Calculated properties

Na2PtS3 (C2/m) by GGA-PBE → calculated band gap 1.02 eV
RbBe2F5 (P321) by r2SCAN+rVV10 → calculated band gap 7.97 eV
AgPbSF (P4/nmm) by HSE → calculated band gap 2.23 eV
HBO (Pca2_1) by HSE → calculated band gap 8.25 eV
CoF2 (P-3m1) by r2SCAN+U → calculated band gap 3.86 eV
Tl2HfI6 (P2_1/c) by HSE → calculated band gap 2.72 eV
ordered Ba0.5Sr0.5Te2 (I422) by HSE → calculated band gap 1.02 eV
Sr2PI (R-3m) by DD-RSH-CAM with spin-orbit coupling → calculated band gap 2.75 eV
CrZnSbTe (P6_3mc) by r²SCAN → calculated band gap 0.00 eV
SrThBr6 (R-3) by HSE → calculated band gap 5.46 eV
defect chalcopyrite HgAl2Se4 (I-4) by GGA-PBE → calculated band gap 1.43 eV
ordered LaTe0.5S1.5 (Pma2) by HSE → calculated band gap 0.00 eV
BaHgO2 (R-3m), start: r²SCAN by GW (G0W0 from r2SCAN) → calculated band gap 4.62 eV
NaAcSiSe4 (P2_1) by r2SCAN+rVV10 → calculated band gap 2.75 eV
Cs4KAgAs2 (P6_3/mmc) by r2SCAN+rVV10 → calculated band gap 0.31 eV
LaInTe2 (R-3m) by r2SCAN+rVV10 → calculated band gap 0.48 eV